First-principles data

r2SCAN+rVV10 predicts that a film of TaMoN(001) on Rh(100) has a work of separation of 2.91 J/m², a shortest distance across of 2.23 Å and a contact potential of -2.52 eV. r2SCAN+rVV10 gives a film of MgO(100) on Au(100) (remark: an idealized interface; this method failed its lab check) an inverse interface capacitance with relaxed ions of -1.1 m²/F and an added equivalent oxide thickness with relaxed ions of -0.4 Å. r2SCAN+rVV10 gives a bilayer with Mo₀.₂₅W₀.₇₅S₂ on top of WSeS a binding energy of 17.76 meV/Å², a spacing of 3.378 Å and an interface dipole of 0.01 eV. r²SCAN gives YS on Si(001) an interface energy of 0.69 J/m². r2SCAN+rVV10 with HSE06 band edges predicts that a film of RbO(011) on Na₂HgO₂(001) has a valence offset (film less substrate) of 1.73 eV and a conduction offset (film less substrate) of 2.44 eV. r2SCAN+rVV10 gives a film of rhombohedral Al₂O₃(011̄2) on CaSO₄(010) a work of separation of 1.17 J/m², a shortest distance across of 1.90 Å and an interface dipole of 0.22 eV. r2SCAN+rVV10 gives Pbca PdS2(001) on Pm-3m BaSnO3(110) a work of separation of 0.42 J/m², a shortest distance across of 1.59 Å and an interface dipole of 0.31 eV. r2SCAN+rVV10 with HSE06 band edges predicts that a Pd₃Sn(110) contact to ZnAl₂O₄(110) (remark: this method failed a lab check: a barrier's change between two metals on one substrate) has an electron barrier of 2.53 eV and a hole barrier of 3.51 eV. r2SCAN with HSE06 band edges gives a crystalline Hf₃Pd gate electrode on ZrO₂ (remark: a learned potential made the glass; doubtful) a hole barrier of 4.272 eV. r2SCAN+rVV10 with HSE06 band edges gives a Mo₂GaC(0001) contact to MgMoN₂(101̄0) (remark: this method failed a lab check: a barrier's change between two metals on one substrate) an electron barrier of 1.42 eV and a hole barrier of -0.14 eV. r2SCAN+rVV10 with HSE06 band edges predicts that a film of RbH(100) on KGa₃(112) has a valence offset (film less substrate) of -2.39 eV and a conduction offset (film less substrate) of 0.99 eV. r2SCAN with hybrid band edges gives Hf₀.₉Sc₀.₁O₁.₉₅ deposited on InSb (remark: a learned potential made the glass; this method failed its lab check) an electron barrier of 3.158 eV and a hole barrier of 2.886 eV.